First-principles data

* HfO2 with the monoclinic P21/c structure, Al acceptors on 6.25% of the cation sublattice, O-site vacancies (1.56%) providing charge compensation, on a (111) polar-phase template at -2% epitaxial strain, in its own energetically favored orientation, one Hf30Al2O63 quasirandom configuration: DFT (PBEsol) (remark: not checked against measurements; the monoclinic phase is strongly distorted) pseudocubic short-axis length 5.003 Å, intermediate pseudocubic lattice constant 5.135 Å, longest edge of the pseudocubic cell 5.310 Å
* tetragonal (P42/nmc) ZrO2 with Al on 12.5% of the cation sites, Ge on 6.25% of the cation sites and compensating vacancies on 3.12% of the O sites, stress-free, one quasi-random Zr26Al4Ge2O62 cell: DFT-LDA (remark: not checked against measurements; the tetragonal cell is distorted, and is tetragonal only on average) pseudocubic short-axis length 4.989 Å, intermediate pseudocubic lattice constant 5.000 Å, longest edge of the pseudocubic cell 5.110 Å
* P42/nmc tetragonal HfO2, Gd on 6.25% of cation sites, compensating O vacancies on 1.56% of O sites, on a (111) polar-phase template at -3% epitaxial strain, in its own energetically favored orientation, one Hf30Gd2O63 quasirandom configuration: DFT (PBEsol) (remark: not checked against measurements; the tetragonal cell is distorted, and is tetragonal only on average) pseudocubic short-axis length 5.119 Å, intermediate pseudocubic lattice constant 5.139 Å, longest edge of the pseudocubic cell 5.260 Å
* nonpolar orthorhombic Pbcn polymorph of ZrO2 at an Sn cation fraction of 25%, stress-free, Zr24Sn8O64 SQS supercell, one configuration: DFT (r2SCAN) (remark: not checked against measurements) pseudocubic short-axis length 4.946 Å, intermediate pseudocubic lattice constant 5.224 Å, longest edge of the pseudocubic cell 5.716 Å
* HfO2 with the monoclinic P21/c structure, Ca acceptors on 3.12% of the cation sublattice, O-site vacancies (1.56%) providing charge compensation, on a (001) polar-phase template at +2% epitaxial strain, in its own energetically favored orientation, one Hf31CaO63 quasirandom configuration: r²SCAN+rVV10 (remark: not checked against measurements) pseudocubic short-axis length 5.122 Å, intermediate pseudocubic lattice constant 5.127 Å, longest edge of the pseudocubic cell 5.340 Å
* P42/nmc tetragonal Hf0.5Zr0.5O2, Sr on 3.12% of cation sites, compensating O vacancies on 1.56% of O sites, on a (111) polar-phase template at -1% epitaxial strain, in its own energetically favored orientation, one Zr16Hf15SrO63 quasirandom configuration: DFT (r2SCAN) (remark: not checked against measurements; the tetragonal cell is distorted, and is tetragonal only on average) pseudocubic short-axis length 5.110 Å, intermediate pseudocubic lattice constant 5.115 Å, longest edge of the pseudocubic cell 5.187 Å
* Ni-doped orthorhombic Pbcn HfO2 with 6.25% of cation sites doped and charge-compensating O vacancies on 3.12% of O sites, stress-free, Hf30Ni2O62 SQS supercell, one configuration: DFT (PBEsol) (remark: not checked against measurements) pseudocubic short-axis length 4.942 Å, intermediate pseudocubic lattice constant 5.172 Å, longest edge of the pseudocubic cell 5.619 Å
* Ce-substituted Pbca Hf0.5Zr0.5O2 (antipolar orthorhombic), Ce/(all cations) = 6.25%, on a (111) polar-phase template at +3% epitaxial strain, in its own energetically favored orientation, one Hf15Zr15Ce2O64 quasirandom configuration: DFT-LDA (remark: not checked against measurements) pseudocubic short-axis length 5.077 Å, intermediate pseudocubic lattice constant 5.094 Å, longest edge of the pseudocubic cell 5.267 Å